Computed values

clean (100) surface of TiN, reaction [C2H3O2]* + Ru(C6H6)(chd) → [C2H3O2]Ru(C6H6)* + chd (Ru(C6H6)(chd) = (benzene)(1,3-cyclohexadiene)ruthenium) at a full inhibitor layer of acetic acid (bound by AcOH → C2H3O2* + ½ H2; 5.6 per nm²), in-plane cell area 1.78 nm², pressure of the gas 10 Pa | transition-state theory on optB88-vdW//r2SCAN+rVV10 (remark: not checked against measurements; a higher saddle may lie on the way; from a constrained structure, not a true saddle; the constraint may raise the top; with estimated vibrations) | Arrhenius activation energy E$_{a}$ with the adsorbed state as initial state, T = 250 °C: 4.32 eV | log10 of the first-order rate constant for reaction of the adsorbed species, in s⁻¹, at 250 °C: -28.6 | base-10 logarithm of the reactive sticking coefficient, 250 °C: -41.0
Ga dangling bond with two As and one O back-bond near the Al$_{2}$O$_{3}$/Ga-terminated GaAs(001) interface, 0.8 Å into the GaAs from interface 1, the upper cation-terminated (001) face of GaAs against Al2O3, total charge +1, reaction: Ga-H + H in a bond of the channel → bare Ga + H2 | r2SCAN + transition-state theory with a kT/h prefactor (remark: one path at one site in one model; the bonds that change differ from those named; not checked against measurements) | zero-point-corrected log10 of the reverse reaction rate in s⁻¹ at 125 °C: 1.5 | zero-point-corrected log10 of the reverse reaction rate in s⁻¹ at 400 °C: 6.4